First-principles data

fluorite-type PtGa₂ (Fm3̄m, #225) was studied in r²SCAN (remark: doubtful), where its density of states within about 0.4 eV of the Fermi energy equals 0.415 states/eV per atom.
CdGeFe₄O₈ (F4̄3m, #216) was studied in SCAN, where its density of states within about 0.4 eV of the Fermi energy equals 0.364 states/eV per atom, its degree of spin polarisation around EF equals -98.23 % and its highest spin moment of any atom equals 3.927 Bohr magnetons.
Within r²SCAN, C replacing N (site 4 of 4) in Al₃N₂P (P3m1, #156) (25% C-doped) is found to have a density of states within about 0.4 eV of the Fermi energy of 0.117 states/eV per atom.
A neutral S vacancy in Ni3S4 (Fd-3m) (28-atom cell) was studied in LDA, where its density of states within about 0.4 eV of the Fermi energy equals 0.589 states/eV per atom.
Within optB88-vdW, Cl replacing S (next to 3 W) in NbWS₄ (P6̄m2, #187) (on 1 of 16 sublattice sites) is found to have a density of states within about 0.4 eV of the Fermi energy of 0.394 states/eV per atom.
cubic Laves phase HfZn₂ was studied in SCAN (remark: doubtful), where its density of states within about 0.4 eV of the Fermi energy equals 0.868 states/eV per atom.
Within LDA, ordered TiSe₀.₅S₀.₅ (Imm2, #44) is found to have a density of states within about 0.4 eV of the Fermi energy of 0.342 states/eV per atom.
Within LDA, Sb replacing Se (next to 3 W) in WTaSe₂Te₂ (P3m1, #156) (on 1 of 8 sublattice sites) (remark: doubtful) is found to have a density of states within about 0.4 eV of the Fermi energy of 0.510 states/eV per atom.
Ga2Al2N2AsP (Pm) was studied in BLYP, where its density of states within about 0.4 eV of the Fermi energy equals 0.111 states/eV per atom.
Within rev-vdW-DF2, ZrTaTe₄ (P3̄m1, #164) is found to have a density of states within about 0.4 eV of the Fermi energy of 0.499 states/eV per atom.
Within GGA-PBE, Au replacing Ag in AlAgCu₂ (P2/m, #10) (12.5% Au-doped) is found to have a density of states within about 0.4 eV of the Fermi energy of 0.291 states/eV per atom.
Si₄GeC₃ (P4̄3m, #215) was studied in PW91 (remark: doubtful), where its density of states within about 0.4 eV of the Fermi energy equals 0.112 states/eV per atom.